DFT results

| Compound | System | Functional | Remark | Result |
|---|---|---|---|---|
| a-GaZnO (Ga:Zn = 2:1) | Ga atom (bonded to 5 O at 1.89 to 2.03 Å), melt-quench model no. 3, without defects | HSE06 on r²SCAN geometries | such values missed their lab check; a learned potential made the glass | C_Q (e²qQ/h) of ⁷¹Ga -18.0 MHz |
| amorphous Ga-Zn oxide (Ga:Zn = 1:1) | Ga atom (bonded to 4 O; 3.66 Å from the defect) at an O vacancy (charge +2; the missing O was bonded to 2 Ga and 1 Zn; nearest metals Ga at 2.0 Å, Ga at 2.4 Å, Zn at 2.7 Å, Ga at 3.5 Å and Ga at 3.7 Å) | r2SCAN meta-GGA | such values missed their lab check; a learned potential made the glass | C_Q (e²qQ/h) of ⁷¹Ga -20.3 MHz; EFG asymmetry parameter η 0.86 |